DFT results

am-InGaZnO4, In atom (bonded to 6 O; 3.69 Å from the defect) at an O vacancy holding one H (charge -1; as H on metal; the missing O was bonded to 1 In, 1 Ga and 1 Zn; nearest metals In at 1.5 Å, Ga at 1.6 Å, Ga at 2.6 Å, Ga at 3.5 Å and Ga at 3.6 Å)
functional: LAK on r2SCAN geometries
remark: such values missed their lab check, which had only other elements; a learned potential made the glass; the structure isn't a minimum in HSE06; metals trap two of the electrons, and in HSE06 such forms are almost never as stable as charge +1
quadrupole coupling C_Q of ¹¹⁵In: -107 MHz